First-principles data

process e⁻ + ZrCl3(NCO) → ZrCl3⁻ + NCO (DEA, gas phase) / ωB97M-V//ωB97X-D3(BJ) (remark: not checked against measurements; a ground state's spin is unsure) / thermodynamic threshold (T = 0 K) 3.54 eV
the Σ19 (532)[-111] symmetric tilt grain boundary in CsCl-type RuAl / PBEsol + Landauer transport (remark: the same calculation in r2SCAN missed its lab check on pure metals' clean boundaries) / specific resistance 0.807 fΩ m² / R̄ 52.5 % / conductance per area from the Landauer formula 0.6505 ×10¹⁵ S/m²
bare (110) face of molybdenum, reaction InCp → C5H4In* + H* (by C-H scission; InCp = (cyclopentadienyl)indium), lateral cell area 1.12 nm², under 10 Pa of gas / transition-state theory on rev-vdW-DF2//r²SCAN+rVV10 (remark: this method missed its lab check on sticking probabilities; a higher saddle may lie on the way; the adsorbed molecule has a nearly broken bond; with estimated vibrations) / lg(r_net / s⁻¹) per site, competing pathways excluded, T = 150 °C 4.3 / lg(r_net / s⁻¹) per site, competing pathways excluded, T = 250 °C 4.2 / lg(r_net / s⁻¹) per site, competing pathways excluded, T = 350 °C 4.2 / lg(r_net / s⁻¹) per site, competing pathways excluded, T = 450 °C 4.2
niobium, relaxed using the r2SCAN functional / DFT (PBEsol) / specific Sharvin conductance, (001) plane 1.95 ×10¹⁵ S/m² / specific Sharvin conductance, (110) plane 1.89 ×10¹⁵ S/m² / specific Sharvin conductance, (111) plane 1.89 ×10¹⁵ S/m²
Nb grown pseudomorphically on Au(100) / rev-vdW-DF2 (remark: the same calculation in r2SCAN+rVV10 missed its lab check on wetting) / wetting energy per atom for monolayer 1 (relative to unstrained bulk metal, negative if wetting is favorable) 0.87 eV / excess surface energy of the monolayer-covered substrate over the bare substrate, bulk-metal reference 1.64 J/m^2 / energy change per atom on swapping the first monolayer with the substrate's outermost layer -1.29 eV
aqueous-phase reaction of H3PO4, aided by H3O⁺, with the silicon nitride model compound Si(OH)3-NH2 to break the Si–N bond, 3 extra explicit H2O, [preassociated etchant] = 1 M, associative mechanism / LC-ωPBE-D3(BJ)/SMD//B3LYP-D4 (remark: this method missed its lab check; the change with temperature is unreliable; ωB97M-V's Si-N barriers are far below those from measured etch rates) / log10(k_Eyring/s⁻¹) per bond at 80 °C with 1 mol/L pre-associated etchant 8.7 / log10(k_Eyring/s⁻¹) per bond at 160 °C with 1 mol/L pre-associated etchant 9.7
In-doped Si3Ge (P-4m2, 0.694% of Si sites substituted, 2.5×10²⁰ cm⁻³), ordered alloy, periodic array of neutral dopants, site beside 2 Si and 2 Ge, at the undoped r2SCAN lattice, site symmetry mm2, no spin-orbit coupling / TASK on r²SCAN geometries (remark: not checked against measurements) / calculated bandgap of the undoped material 0.756 eV
aqueous cleavage of the B-O bond of [B(OH)3-OSiH3]⁻ (a cluster model of borosilicate glass) by HF with H3O⁺, 3 further explicit waters, etchant at 1 mol/L, its parts already together, dissociative path / r²SCAN-D4/SMD//B3LYP-D4 (remark: this method missed its lab check) / ΔGRC relative to isolated reactants (T = 25 °C) -39.1 kJ/mol / Gibbs energy of the first transition state relative to the separated reactants (B-O breaks, 25 °C) -15.3 kJ/mol / ΔG(intermediate) vs. separated reactants (bond broken, site left vacant, 25 °C) -50.8 kJ/mol / ΔG‡ of TS2 (B–F bond making with H transfer, 25 °C) measured from the separated reactants -22.5 kJ/mol / G(product complex) − G(separated reactants) at 25 °C -47.1 kJ/mol
alpha-aluminum oxide (R-3c, rhombohedral), Ca-on-Al substitution, net magnetization 2 μB (q = +1), 1 μB (q = 0) / HISS (remark: such values missed their lab check) / relaxation energy in charge state +1, from the equilibrium geometry of charge state 0 1.39 eV / Huang–Rhys factor S for relaxation in charge state +1 from the geometry of charge state 0 21 / effective phonon energy ħΩ in charge state +1, along the +1/0 configuration coordinate 57 meV / relaxation energy in charge state 0, from the equilibrium geometry of charge state +1 1.90 eV / Huang–Rhys factor S for relaxation in charge state 0 from the geometry of charge state +1 27 / effective phonon energy ħΩ in charge state 0, along the +1/0 configuration coordinate 66 meV
otherwise H-passivated 4H-SiC (000-1) surface, reaction H(g) + SiH2Cl* → SiH2* + HCl(g) (abstraction by a radical) at a surface C atom, an adjacent C capped with H, A_cell = 0.98 nm² / HSE06-D3(BJ)//r²SCAN+rVV10 (remark: its k-points omit Γ, so the gap may be too wide) / calculated initial band gap Eg of the thin slab with its surface states 3.81 eV / highest occupied level of the slab relative to the vacuum level before the reaction -5.22 eV / lowest unoccupied orbital energy of the unreacted slab on the vacuum scale -1.40 eV / calculated electronic gap of the thin slab model with its surface states in the TS structure 2.35 eV / calculated final-state band gap Eg of the thin slab (with surface states, without any gas-phase product) 2.58 eV / highest occupied level of the slab relative to the vacuum level after the reaction and removal of any gaseous product -4.95 eV
a shorted capacitor of tetragonal (P4mm) PbZr0.5Ti0.5O3 (001) between Pt(001) electrodes, 17 cation planes thick, ending in (Zr,Ti)O2, ordered alloy, fcc Pt strained to fit the film, abrupt single-domain model, at the interface that the polarization points away from / r²SCAN+rVV10 (remark: not checked against measurements) / number of contacts per unit area between film O and electrode Pt atoms 12.6 per nm² / length of the shortest contact between oxygen in the film and platinum in the electrode 2.08 Å / average O(film)–Pt(electrode) contact distance 2.08 Å / number of contacts per unit area between film Zr and electrode Pt atoms 12.6 per nm² / length of the shortest contact between zirconium in the film and platinum in the electrode 3.05 Å / average Zr(film)–Pt(electrode) contact distance 3.05 Å
gallium dangling bond back-bonded to three nitrogen atoms near the interface of Al2O3 with the (0001) surface of Al0.25Ga0.75N, 0.8 Å deep in Al0.25Ga0.75N, interface 1, Ga-face (0001) Al0.25Ga0.75N/Al2O3 / r2SCAN meta-GGA (remark: one site in one model; the same calculation in HSE06 failed its lab check on Si and SiC) / effective Hubbard correlation energy U of the defect at charge 0 0.51 eV